Simulation summary

Calculations on vacancy-mediated Sb diffusion in orthorhombic RhSi (#62) (at a Si lattice site with a paired Si vacancy, cell axes ordered b < a < c, rich limits bounded by the pure elements or by spontaneously forming vacancies, no competing compounds included) with RPBE on r2SCAN geometries (remark: the same calculation in r2SCAN missed its lab check; diffusion in real samples may be far faster) yield an activation energy of diffusion with equilibrium vacancies (Rh-rich) of 2.25 eV and an activation energy of diffusion with equilibrium vacancies (Si-rich) of 3.83 eV. Calculations on vacancy-mediated Re diffusion in cubic AlSc (#221) (at an Al lattice site with a paired Al vacancy, rich limits bounded by the pure elements or by spontaneously forming vacancies, no competing compounds included) with optB86b-vdW on r2SCAN geometries (remark: the same calculation in r2SCAN missed its lab check; diffusion in real samples may be far faster) yield an activation energy of diffusion with equilibrium vacancies (Sc-rich) of 3.43 eV and an activation energy of diffusion with equilibrium vacancies (Al-rich) of 4.38 eV. With r²SCAN, we obtain for vacancy-mediated Na diffusion in hexagonal Ti (#194) (substituting for Ti, as a complex with a vacant Ti site) (remark: this method missed its lab check on differences between solutes; a structure wasn't relaxed in its final electronic state) an activation energy of diffusion with equilibrium vacancies of 2.63 eV and an activation energy of diffusion at a fixed vacancy concentration of 0.29 eV. With optB86b-vdW on r2SCAN geometries, we obtain for Cd migration by the vacancy mechanism in OsAl (Pm-3m) (on Al's site, paired with a vacancy of Al, rich limits set by the pure elements or spontaneous vacancies, ignoring other compounds) (remark: the same calculation in r2SCAN missed its lab check; an upper bound; diffusion in real samples may be far faster) an activation energy of diffusion with equilibrium vacancies (Os-rich) of 5.37 eV and an activation energy of diffusion with equilibrium vacancies (Al-rich) of 6.11 eV. With r²SCAN, we obtain for vacancy-mediated Ni diffusion in cubic Mo$_3$Si (#223) (at a Mo lattice site with a paired Mo vacancy, rich limits bounded by the pure elements or by spontaneously forming vacancies, no competing compounds included) (remark: this method missed its lab check; an upper bound; diffusion in real samples may be far faster) an activation energy of diffusion with equilibrium vacancies (Mo-rich) of 3.94 eV and an activation energy of diffusion with equilibrium vacancies (Si-rich) of 3.50 eV. Calculations on vacancy-mediated Cd diffusion in tetragonal WSi$_2$ (#139) (at a Si lattice site with a paired Si vacancy, rich limits bounded by the pure elements or by spontaneously forming vacancies, no competing compounds included) with RPBE on r2SCAN geometries (remark: the same calculation in r2SCAN missed its lab check; may not be converged with the cell's size; diffusion in real samples may be far faster) yield an activation energy of diffusion with equilibrium vacancies (W-rich) of 2.12 eV and an activation energy of diffusion with equilibrium vacancies (Si-rich) of 2.58 eV. Calculations on vacancy-mediated vanadium diffusion in hexagonal Zr (#194) (substituting for Zr, as a complex with a vacant Zr site) with PBEsol on r2SCAN geometries (remark: the same calculation in r2SCAN missed its lab check on differences between solutes) yield an activation energy of diffusion with equilibrium vacancies of 2.82 eV and an activation energy of diffusion at a fixed vacancy concentration of 0.65 eV. With RPBE on r2SCAN geometries, we obtain for vacancy-mediated Mg diffusion in orthorhombic ZrSi$_2$ (#63) (Si-site substitution with a V_Si partner, c < a < b setting, rich conditions bounded by elemental references or zero vacancy formation energy, other phases neglected) (remark: the same calculation in r2SCAN missed its lab check; diffusion in real samples may be far faster) an activation energy of diffusion with equilibrium vacancies (Zr-rich) of 1.16 eV and an activation energy of diffusion with equilibrium vacancies (Si-rich) of 1.99 eV. Calculations on vacancy-mediated Zr diffusion in hexagonal NbSi$_2$ (#180) (at a Nb lattice site with a paired Nb vacancy, rich limits bounded by the pure elements or by spontaneously forming vacancies, no competing compounds included) with optB86b-vdW on r2SCAN geometries (remark: the same calculation in r2SCAN missed its lab check; an upper bound; diffusion in real samples may be far faster) yield an activation energy of diffusion with equilibrium vacancies (Nb-rich) of 8.24 eV and an activation energy of diffusion with equilibrium vacancies (Si-rich) of 6.65 eV. Calculations on vacancy-mediated Pd diffusion in tetragonal MoSi$_2$ (#139) (at a Mo lattice site with a paired Mo vacancy, rich limits bounded by the pure elements or by spontaneously forming vacancies, no competing compounds included) with PBEsol on r2SCAN geometries (remark: the same calculation in r2SCAN missed its lab check; may not be converged with the cell's size; an upper bound; diffusion in real samples may be far faster) yield an activation energy of diffusion with equilibrium vacancies (Mo-rich) of 9.76 eV and an activation energy of diffusion with equilibrium vacancies (Si-rich) of 7.96 eV.